OH-terminated amorphous HfO2 (6.7 OH nm⁻²), reaction C8H11O2Si* + H* → C6H6 + C2H6O2Si* at a full inhibitor layer of trimethoxy(phenyl)silane (bound by SiPh(OMe)3 + H* → SiC8H11O2* + CH4O; 2.5 per nm²), 1.19 nm² cell
functional: r²SCAN+rVV10
remark: one patch of a glass that a learned potential made; other bonds change too
d_TS(H–C) of the bond formed in the reaction: 1.33 Å
Si–C separation at the saddle point for the bond that breaks: 2.03 Å
O–H separation at the saddle point for the bond that breaks: 1.33 Å
lower bound on ν_imag of the transition state: 1181 cm⁻¹

bare TiN(100), reaction [C2H6N]* + Ru(cymene)(chd) → [C2H6N]Ru(cymene)* + chd (Ru(cymene)(chd) = (1,3-cyclohexadiene)(p-cymene)ruthenium) at a full inhibitor layer of bis(dimethylamino)dimethylsilane (bound by SiMe2(NMe2)2 → SiC4H12N* + C2H6N*; 1.1 per nm²), 1.78 nm² cell
functional: rev-vdW-DF2//r²SCAN+rVV10
remark: not checked against measurements; from a constrained structure, not a true saddle
apparent barrier (transition state vs. separated reactants): 2.20 eV
activation energy from the adsorbed state: 2.90 eV

Ru(0001), with a quarter layer of O in hcp hollows (2×2), reaction MoO2Cl2 → MoO2Cl* + Cl* at a full inhibitor layer of aniline (bound by aniline → C6H6N* + ½ H2; 4.0 per nm²), 1.76 nm² cell, gas at 10 Pa
functional: transition-state theory on rev-vdW-DF2//r²SCAN+rVV10
remark: not checked against measurements; from a constrained structure, not a true saddle; the inhibitors move aside, over an unknown barrier; the product can fall back, so it assumes a further step that takes 1 s; the top may be a constrained point on the way into the layer; with estimated vibrations
log10(net TOF / s⁻¹) at 250 °C, without competing reactions: -17.1
log10(net TOF / s⁻¹) at 400 °C, without competing reactions: -16.2
log10(net TOF / s⁻¹) at 550 °C, without competing reactions: -15.7

amorphous SiO2 with 4.1 OH per nm² plus the O-WCl4* groups left by O-H* + WCl5 → O-WCl4* + HCl, H2 adsorbed, 1.45 nm² cell
functional: r²SCAN+rVV10
remark: not checked against measurements; one patch of a glass that a learned potential made; the precursor's own reaction is doubtful; the slab has a lower form
ΔE_ads for the molecularly adsorbed state (negative = stable): -0.07 eV

clean W(110), reaction [C4H9S]* + WF6 → F* + [C4H9S]WF5* at a full inhibitor layer of butanethiol (bound by BuSH → C4H9S* + ½ H2; 6.1 per nm²), less one molecule per cell,, 1.48 nm² cell, gas at 10 Pa
functional: transition-state theory on optB88-vdW//r²SCAN+rVV10
remark: not checked against measurements; from a constrained structure, not a true saddle; the reference layer relaxed to a lower form; with estimated vibrations
log10 of the forward rate constant from the adsorbed state (s⁻¹) at 400 °C: 6.6

clean Cu(111), reaction Ru(EtCp)(dmpd) → C14H19Ru* + H* (by C-H scission; Ru(EtCp)(dmpd) = (2,4-dimethylpentadienyl)(ethylcyclopentadienyl)ruthenium) at a full inhibitor layer of butanethiol (bound by BuSH → C4H9S* + ½ H2; 6.1 per nm²), less one molecule per cell,, 1.48 nm² cell
functional: r²SCAN+rVV10
remark: an unconfirmed saddle
transition-state C–H distance (reacting atoms): 1.99 Å
transition-state H–Cu distance (reacting atoms): 3.24 Å
transition-state C–Cu distance (reacting atoms): 3.51 Å